* LaScNiS₃ in P2₁/m, no. 11, P_S center (4-fold site), on 1 of 12 sublattice sites: mBEEF (remark: doubtful: it includes the strain energy of another functional's geometry) substitution energy 0.78 eV
* (100) KRh₂As₂ surface in I4/mmm, no. 139, d_slab = 7.9 Å: MS0 WF 4.12 eV